| crystal | symmetry | theory | remark | result |
|---|---|---|---|---|
| KCdIrCl$_{6}$ | P312 | r²SCAN+rVV10 | - | field gradient Vzz (Cl) 17.3 ×10²¹ V/m²; field gradient's asymmetry (Cl) 0.68; quadrupole coupling size (Cl) 34.2 MHz; highest NQR line (Cl) 18.4 MHz |
| tetragonal F4 Rb1 Ti1 | P4/mbm | r²SCAN+U shifted to the HSE06 gap | - | onset of direct absorption at 1 per μm 5.31 eV; calculated onset above band gap 1.87 eV; onset of direct absorption at 10 per μm 5.46 eV; direct absorption at 589 nm 0.00 per μm; efficiency of an ideal solar cell 0.5 μm thick by direct absorption 0.0 % |
| AlCr$_{3}$VSe$_{8}$ | R3m | r²SCAN + spin-orbit coupling | - | orbital moments (spins along c, Cr) -0.005 μB; orbital moments (spins along c, V) -0.027 μB; orbital moments (spins along a, Cr) -0.007 μB; orbital moments (spins along a, V) -0.045 μB |
| NbV3Ga2C2 | P3m1 | r2SCAN meta-GGA | - | energy of formation -0.56 eV/atom |
| Sr3SnSe4 | P4/mmm | r²SCAN+rVV10 shifted to the HSE06 gap | - | refractive index at long wavelengths 2.92; electronic permittivity 8.51; refractive index at 589 nm 3.44; birefringence at long wavelengths 0.541; birefringence at 589 nm 0.992; onset of direct absorption at 1 per μm 1.02 eV |
| AuSe$_{4}$S$_{2}$Br$_{2}$ | P$\bar{1}$ | r²SCAN+rVV10 shifted to the HSE06 gap | - | refractive index at 589 nm (nearly perpendicular to the bc plane) 2.72; refractive index at 589 nm (at 34° from b) 3.20; refractive index at 589 nm (at 12° from c) 3.58 |
| SrBi$_{2}$HfO$_{6}$ | R3 | r2SCAN meta-GGA | elastically unstable | elastic constant (C11) 109 GPa; elastic constant (C12) 106 GPa; elastic constant (C13) 30.4 GPa; elastic constant (C33) 79.8 GPa; elastic constant (C44) 20.5 GPa; elastic constant (C14) 1.1 GPa |
| RbBaSiO$_{3}$(OH) | P2$_{1}$ | HSE06 hybrid DFT | - | calculated least direct gap 5.56 eV; calculated band gap with spin-orbit coupling 5.57 eV |
| Ag$_{2}$Au$_{4}$Zn$_{5}$ | P2/m | r2SCAN meta-GGA | - | mean interband ε2 from 800 to 2500 nm 57 |
| NaLiPaI$_{6}$ | P$\bar{3}$1c | r²SCAN+rVV10 | - | electrons per atom (filled shells, Pa 6d) 2.4; electrons per atom (filled shells, Pa 5f) 1.8; band centre from the valence band top (filled shells, Pa 5f) -0.90 eV; electrons per atom (filled shells, I 5p) 5.3; band centre from the valence band top (filled shells, I 5p) -2.62 eV |
| Ta$_{2}$Fe$_{3}$Ir | P6$_{3}$/mmc | r2SCAN meta-GGA | metallic, and in good metals electrons carry most of the heat | bulk over shear modulus 2.42; longitudinal sound speed 4.80 km/s; transverse sound speed 2.48 km/s; mean sound speed 2.77 km/s; Debye temperature 342 K; minimum lattice thermal conductivity 0.93 W/(m K) |
| BaCaCuO$_{3}$ | C2/m | r²SCAN+U | - | mean Bader basin volume (Ba) 22.8 Å³; mean Bader basin volume (Ca) 11.8 Å³; mean Bader basin volume (Cu) 11.7 Å³; mean Bader basin volume (O) 13.8 Å³ |
| WFe$_{14}$Ge | Cmmm | r2SCAN meta-GGA | - | field gradient Vzz (W) 17.7 ×10²¹ V/m²; field gradient's asymmetry (W) 0.33; field gradient Vzz (Ge) 2.31 ×10²¹ V/m²; field gradient's asymmetry (Ge) 0.66; quadrupole coupling size (Ge) 10.9 MHz; highest NQR line (Ge) 1.76 MHz |
| MnWO3 | R-3 | r²SCAN+U | - | elastic constant (C15) -5.4 GPa |
| K$_{2}$AgMgBr$_{5}$ | Cmc2$_{1}$ | r²SCAN+rVV10 | - | electrons per atom (filled shells, K 3p) 6.0; band centre from the valence band top (filled shells, K 3p) -12.18 eV; electrons per atom (filled shells, Ag 4d) 9.9; band centre from the valence band top (filled shells, Ag 4d) -1.93 eV; electrons per atom (filled shells, Br 4p) 5.7; band centre from the valence band top (filled shells, Br 4p) -1.78 eV |
| RbGaThBr6 | P-31c | r²SCAN+rVV10 | - | energy above hull 86 meV/atom; cohesive energy 3.76 eV/atom; density 4.04 g/cm³; formation energy with spin-orbit coupling -1.630 eV/atom |